Compound, Space group, Method, Result
V9Cr3B8, "P2/m, No. 10", r2SCAN meta-GGA, V 3d PDOS at EF (states/eV/V atom) 0.45; Cr 3d PDOS at EF (states/eV/Cr atom) 0.62; B 2p PDOS at EF (states/eV/B atom) 0.067
MnCo5Zn2, "I4/mmm, No. 139", r2SCAN meta-GGA, Mn 3d PDOS at EF (states/eV/Mn atom) 0.32; Co 3d PDOS at EF (states/eV/Co atom) 0.48; Zn 3d PDOS at EF (states/eV/Zn atom) 0.021
Ti4PdAl, P4/mmm, r2SCAN meta-GGA, Ti 3d PDOS at EF (states/eV/Ti atom) 0.67; Pd 4d PDOS at EF (states/eV/Pd atom) 0.20; Al 3p PDOS at EF (states/eV/Al atom) 0.23
Y2Cu4Ga3Al, "P-4m2, No. 115", r2SCAN meta-GGA, Y 4d PDOS at EF (states/eV/Y atom) 0.86; Cu 3d PDOS at EF (states/eV/Cu atom) 0.13; Ga 4s PDOS at EF (states/eV/Ga atom) 0.039; Ga 4p PDOS at EF (states/eV/Ga atom) 0.48; Al 3p PDOS at EF (states/eV/Al atom) 0.34
Pt2AgZn, "R-3m, No. 166", r2SCAN meta-GGA, Pt 5d PDOS at EF (states/eV/Pt atom) 0.56; Ag 4d PDOS at EF (states/eV/Ag atom) 0.042; Zn 3d PDOS at EF (states/eV/Zn atom) 0.008
Y3NiGa10, Pmmm, r2SCAN meta-GGA, Y 4d PDOS at EF (states/eV/Y atom) 0.47; Ni 3d PDOS at EF (states/eV/Ni atom) 0.16; Ga 4s PDOS at EF (states/eV/Ga atom) 0.020; Ga 4p PDOS at EF (states/eV/Ga atom) 0.12
CoSn2, "C2/m, No. 12", r2SCAN meta-GGA, Co 3d PDOS at EF (states/eV/Co atom) 0.65; Sn 5s PDOS at EF (states/eV/Sn atom) 0.055; Sn 5p PDOS at EF (states/eV/Sn atom) 0.20
LaPd2InGa2, "P-3m1, No. 164", r2SCAN meta-GGA, Ga 4p PDOS at EF (states/eV/Ga atom) 0.48
ScMnRhPd, "F-43m, No. 216", r2SCAN meta-GGA, Sc 3d PDOS at EF (states/eV/Sc atom) 0.38; Mn 3d PDOS at EF (states/eV/Mn atom) 0.19; Rh 4d PDOS at EF (states/eV/Rh atom) 0.25; Pd 4d PDOS at EF (states/eV/Pd atom) 0.22
Cu7Zn3, "C2/m, No. 12", r2SCAN meta-GGA, Cu 3d PDOS at EF (states/eV/Cu atom) 0.088; Zn 3d PDOS at EF (states/eV/Zn atom) 0.007
La4CuIn, "C2/c, No. 15", r2SCAN meta-GGA, La 5d PDOS at EF (states/eV/La atom) 1.13; La 4f PDOS at EF (states/eV/La atom) 0.11; Cu 3d PDOS at EF (states/eV/Cu atom) 0.10; In 5s PDOS at EF (states/eV/In atom) 0.032; In 5p PDOS at EF (states/eV/In atom) 0.52
ordered MgIn0.5Al0.5, "P4/mmm, No. 123", r2SCAN meta-GGA, In 5s PDOS at EF (states/eV/In atom) 0.082; In 5p PDOS at EF (states/eV/In atom) 0.44; Al 3p PDOS at EF (states/eV/Al atom) 0.42